Computed values

Task: estimate the vdW-DF-C09 result for Cs2RbTl3I6 (space group C2/m) (remark: doubtful: it includes the strain energy of another functional's geometry).
Answer: ΔHf -1.5 eV atom⁻¹

Q: What does r²SCAN give for K1 Li1 O4 Se1 (space group Imm2) (Imm2 site ordering) (remark: doubtful: a missing or small moment may come from starting with too little spin, or none)?
A: The ΔHf is -1.2 eV atom⁻¹.

Q: What does HSE give for ordered Ge0.8Si0.2C (space group R3m) (remark: doubtful: it includes the strain energy of another functional's geometry)?
A: The ΔHf is 0.9 eV atom⁻¹.

Q: What does SG4 give for As4 Ga1 In5 Sb2 (space group P3m1)?
A: The ΔHf is -0.1 eV atom⁻¹.

Q: What does HSE give for Au4 Li3 Mn2 (space group C2/m)?
A: The ΔHf is -0.4 eV atom⁻¹.

Task: estimate the SevenNet-0 (machine-learned potential) result for Ca2 O6 Pb1 Zr1 (space group P2_1/c).
Answer: ΔHf -2.5 eV atom⁻¹

Q: What does MS0 give for B1 Ge1 Li1 S4 (space group I-4)?
A: The ΔHf is -0.7 eV atom⁻¹.

Task: estimate the GGA-PBEsol result for Mg1 Pb1 Se3 Sn1 (space group P2_1/m).
Answer: ΔHf -0.6 eV atom⁻¹